DFT results

Task: estimate the PBEsol ΔSCF on r2SCAN+rVV10 geometries result for a Ga atom (in C4H10Ga; bonded to 2 C, and to 2 O of the surface) of reacted GaEt3 (split into C4H10Ga (on O) and C2H5 (on Ga)) on bare β-Ga₂O₃ (010) surface (adsorbate coverage of 0.73 per nm²) (remark: not checked against measurements; the surface is metastable, as it has a lower form; other products may be lower).
Answer: Ga 2p3/2 BE shift relative to Ga with 3 C neighbors in free GaEt3 molecules 0.07 eV